Simulation summary

DFT (r2SCAN) run on F impurity in the Σ5 (001) twist GB of bcc Mo, energetically preferred interstitial position, 0.99 nm² of boundary area per solute atom (remark: this method missed its lab check) finished: impurity segregation energy with respect to the substitutional position in bulk Mo (negative = attractive) = -2.46 eV